{"formula": "CH₃CNC(CH)CH₂(ads) → CH₂C(CH)N(ads) + CH₃C(ads) on Al/Cu-terminated θ CuAl₂(101)", "xc": "harmonic transition-state theory on rev-vdW-DF2", "remark": "this method missed its lab check on barriers; the surface itself rearranges", "log10(k_1/s⁻¹), forward step, T = 200 °C": 4.0, "log10(k_1/s⁻¹), forward step, T = 300 °C": 5.5, "log10(k_1/s⁻¹), forward step, T = 400 °C": 6.6}
{"formula": "surface step HfBr* + H* → Hf* + HBr* on a HfN(100) surface terminated by both Hf and N", "xc": "harmonic transition-state theory on rev-vdW-DF2", "remark": "this method missed its lab check on barriers; freeing the products takes more than this barrier; probably too high; only an estimate, as no saddle converged; a reactant or product has no intact minimum", "log10(k_f/s⁻¹) at 200 °C, per site at unit coverages": -19.6, "log10(k_f/s⁻¹) at 300 °C, per site at unit coverages": -13.6, "log10(k_f/s⁻¹) at 400 °C, per site at unit coverages": -9.4}
{"formula": "reaction Ir(C2H4)2(Cp)* + O* → Ir(cyclo[CCHCHCHCH])(C2H4)2* + OH* on Ir(211) precovered with 7.7 O per nm²", "case": "periodic surface cell of 1.82 square nanometres", "xc": "harmonic transition-state theory on r²SCAN+rVV10//rev-vdW-DF2", "remark": "the same calculation in rev-vdW-DF2 missed its lab check on clean surfaces' barriers; the barrier may be too high, as the path starts above the reactants' lowest state; may be too fast, as any rise to the separated fragments isn't counted", "log10(k_f/s⁻¹) at 200 °C, per site at unit coverages": 2.2, "log10(k_f/s⁻¹) at 300 °C, per site at unit coverages": 4.1, "log10(k_f/s⁻¹) at 400 °C, per site at unit coverages": 5.4}
{"formula": "CH₃C(O)CHC(CH₂)O* → CH₂C(O)CHC(CH₂)O* + H* on the Sc/Si-terminated ScSi(010) surface (lattice constants c < a < b)", "xc": "harmonic transition-state theory on optB88-vdW//rev-vdW-DF2", "remark": "the same calculation in rev-vdW-DF2 missed its lab check on barriers", "log10(k_1/s⁻¹), forward step, T = 200 °C": 5.6, "log10(k_1/s⁻¹), forward step, T = 300 °C": 6.8, "log10(k_1/s⁻¹), forward step, T = 400 °C": 7.6, "log10 of the site-normalized backward rate constant in s⁻¹ at unit coverages, 300 °C": 5.0}